With HSE06 on r2SCAN geometries, we obtain for an H atom (neighbours Zn at 1.72 Å (which has 3 O), Zn at 1.83 Å (3 O), Ga at 2.08 Å (4 O); nearest O at 2.46 and 2.65 Å) at an O vacancy holding one H (charge +1; as H on metal; the missing O was bonded to 1 Ga and 3 Zn; nearest metals Zn at 1.9 Å, Zn at 1.9 Å, Ga at 2.0 Å, Zn at 2.4 Å and Zn at 3.7 Å) in amorphous ternary oxide containing gallium and zinc in a mole ratio of 1 to 1 (remark: such values missed their lab check, which had only other elements; a learned potential made the glass) a quadrupole coupling C_Q of ²H of 0.054 MHz and a field-gradient asymmetry η of 0.43.